Crystal, Case, Theory, Remark, min. Ru-Ru bond distance [Å], Longest Ru-Ru bond distance [Å], Ru(surface)-Cl(adsorbate) bond distance [Å]
bare Ru(0001), "surface Ru atom (bonded to 9 Ru, and to Cl of the adsorbate; level with the adsorbate-free surface's top heavy atom; one of 5 alike) beside the adsorbed product of the step SiH2Cl* → SiH2* + Cl* (earlier: SiH2Cl2 dissociates at its bond to Cl), coverage 0.99 per nm²", r2SCAN+rVV10, "two H had left the Si atom beforehand, which the equation doesn't show; the product may have lower forms", 2.57, 2.73, 2.47